DFT results

Co2FeSi (Fm-3m, cubic) by DFT (PBE) => cell length a 5.625 Å [experimental value: a = 5.64 Å (298 K)]
Rh2TiSn (I4/mmm, tetragonal) by PBE0 => cell length a 4.106 Å, lattice constant c 7.271 Å
Na2Te (Fm-3m) by OFR2 => cell length a 7.187 Å [experimental value: a = 7.31 Å (fluorite, X-ray diffraction)]
C15 LuFe2 (Fd-3m) by DFT (PBEsol) => cell length a 7.002 Å [experimental value: a = 7.215 Å (MgCu2 type)]